1. In0.75Al0.125Ga0.125As/In0.25Al0.75As0.75Sb0.25 on In0.625Al0.375As(001): HSE06 + SOC electron barrier from the first layer into the second 0.866 eV, hole barrier from the first layer into the second 0.0277 eV, computed first layer's gap 0.637 eV, computed second layer's gap 1.53 eV
2. lead titanate/CaGe0.25Sn0.75O3 heterojunction, strained to CaTiO3 (001): a dielectric-dependent hybrid + SOC (remark: this method failed a lab check: barrier for electrons) electron barrier from the first layer into the second 0.791 eV
3. GaSb0.75P0.25/In0.125Al0.875As0.0625P0.9375 heterojunction, strained to In0.176Ga0.824As (110): HSE06 + SOC electron barrier from the first layer into the second -0.0737 eV, hole barrier from the first layer into the second 1.52 eV, computed first layer's gap 0.508 eV, computed second layer's gap 1.96 eV
4. Ga0.8125In0.1875As/Al0.875In0.125P heterojunction, strained to GaAs (001): HSE06 + SOC electron barrier from the first layer into the second -0.00436 eV, hole barrier from the first layer into the second 0.919 eV, computed first layer's gap 1.03 eV, computed second layer's gap 1.95 eV
5. cadmium telluride/Zn0.3125Cd0.5625Mg0.125Te heterojunction, strained to CdTe (001): HSE06 + SOC electron barrier from the first layer into the second 0.171 eV, hole barrier from the first layer into the second 0.0175 eV, computed first layer's gap 1.27 eV, computed second layer's gap 1.45 eV
6. germanium/Ge0.21875Si0.78125 heterojunction, strained to Si (001): HSE06 + SOC electron barrier from the first layer into the second -0.330 eV, hole barrier from the first layer into the second 0.830 eV, computed first layer's gap 0.455 eV, computed second layer's gap 0.956 eV
7. In0.4375Ga0.5625As0.4375Sb0.5625/In0.1875Al0.8125As0.125Sb0.875 heterojunction, strained to InAs (001): HSE06 + SOC electron barrier from the first layer into the second 0.904 eV, hole barrier from the first layer into the second 0.161 eV, computed first layer's gap 0.307 eV, computed second layer's gap 1.37 eV
8. AlAs0.9375Sb0.0625/GaAs0.0625Sb0.9375 on InP(001): HSE06 + SOC electron barrier from the first layer into the second 0.281 eV, hole barrier from the first layer into the second -1.15 eV, computed first layer's gap 1.56 eV, computed second layer's gap 0.688 eV
9. Ge0.15625Si0.84375/Sn0.125Si0.875 heterojunction, strained to Si (110): HSE06 + SOC electron barrier from the first layer into the second -0.266 eV, hole barrier from the first layer into the second -0.358 eV, computed first layer's gap 0.993 eV, computed second layer's gap 0.370 eV
10. Ge0.75Si0.25/Ge0.09375Si0.90625 heterojunction, strained to Si0.5Ge0.5 (001): HSE06 + SOC electron barrier from the first layer into the second -0.512 eV, hole barrier from the first layer into the second 0.483 eV, computed first layer's gap 0.848 eV, computed second layer's gap 0.819 eV
11. Ge0.875Si0.125/Ge0.75Si0.25 heterojunction, strained to Si0.625Ge0.375 (001): HSE06 + SOC electron barrier from the first layer into the second -0.0540 eV, hole barrier from the first layer into the second 0.127 eV, computed first layer's gap 0.717 eV, computed second layer's gap 0.790 eV
12. Ga0.4375In0.5625As/GaSb0.5625As0.4375 heterojunction, strained to InP (001): HSE06 + SOC electron barrier from the first layer into the second 0.524 eV, hole barrier from the first layer into the second -0.433 eV, computed first layer's gap 0.601 eV, computed second layer's gap 0.693 eV
13. In0.5Al0.25Ga0.25As/GaSb0.625As0.375 heterojunction, strained to InP (001): HSE06 + SOC electron barrier from the first layer into the second 0.279 eV, hole barrier from the first layer into the second -0.644 eV, computed first layer's gap 1.01 eV, computed second layer's gap 0.648 eV
14. gallium arsenide/Ga0.5Al0.5As heterojunction, strained to GaAs (001): HSE06 + SOC electron barrier from the first layer into the second 0.362 eV, hole barrier from the first layer into the second 0.290 eV, computed first layer's gap 1.30 eV, computed second layer's gap 1.96 eV; vs experiment: the interface of GaAs with Ga0.5Al0.5As: valence band offset = 210 meV (in size, deduced from two-dimensional hole gas at modulation-doped heterojunction)
15. Ga0.75Al0.25N/Ga0.875Al0.125N heterojunction, strained to GaN (0001): HSE06 + SOC electron barrier from the first layer into the second -0.140 eV, computed first layer's gap 3.68 eV, computed second layer's gap 3.47 eV
16. Al0.0625Ga0.9375As0.5625Sb0.4375/Ga0.75In0.25As heterojunction, strained to InP (001): HSE06 + SOC electron barrier from the first layer into the second -0.392 eV, hole barrier from the first layer into the second 0.236 eV, computed first layer's gap 0.764 eV, computed second layer's gap 0.609 eV
17. In0.25Ga0.75As0.1875Sb0.8125/Ga0.25Al0.75Sb heterojunction, strained to GaSb (001): HSE06 + SOC electron barrier from the first layer into the second 0.740 eV, hole barrier from the first layer into the second 0.275 eV, computed first layer's gap 0.335 eV, computed second layer's gap 1.35 eV
18. Ga0.4375In0.5625As/In0.1875Al0.8125As0.6875Sb0.3125 heterojunction, strained to InP (001): HSE06 + SOC electron barrier from the first layer into the second 0.957 eV, hole barrier from the first layer into the second 0.0641 eV, computed first layer's gap 0.601 eV, computed second layer's gap 1.62 eV
19. cadmium telluride/Mg0.75Zn0.25Te heterojunction, strained to Cd0.6875Mg0.3125Te (001): HSE06 + SOC electron barrier from the first layer into the second 0.771 eV, hole barrier from the first layer into the second 0.457 eV, computed first layer's gap 1.26 eV, computed second layer's gap 2.49 eV
20. Ga0.4375In0.5625As/AlSb0.5625As0.4375 heterojunction, strained to InP (001): HSE06 + SOC electron barrier from the first layer into the second 0.909 eV, hole barrier from the first layer into the second -0.0300 eV, computed first layer's gap 0.601 eV, computed second layer's gap 1.48 eV
21. Y0.5La0.5LuO3/lanthanum yttrium oxide heterojunction, strained to LaYO3 (001): a dielectric-dependent hybrid + SOC (remark: this method failed a lab check: barrier for electrons) electron barrier from the first layer into the second 0.482 eV
22. Ga0.125In0.875As/In0.5Al0.5As0.25P0.75 heterojunction, strained to In0.625Al0.375As (001): HSE06 + SOC electron barrier from the first layer into the second 0.888 eV, hole barrier from the first layer into the second 0.500 eV, computed first layer's gap 0.362 eV, computed second layer's gap 1.75 eV
23. Ga0.625In0.375As/In0.6875Al0.3125As0.0625P0.9375 heterojunction, strained to Ga0.625In0.375As (001): HSE06 + SOC electron barrier from the first layer into the second 0.650 eV, hole barrier from the first layer into the second 0.525 eV, computed first layer's gap 0.743 eV, computed second layer's gap 1.92 eV
24. silicon/Ge0.15625Si0.84375 heterojunction, strained to Si0.75Ge0.25 (001): HSE06 + SOC electron barrier from the first layer into the second 0.127 eV, hole barrier from the first layer into the second -0.0784 eV, computed first layer's gap 0.961 eV, computed second layer's gap 1.01 eV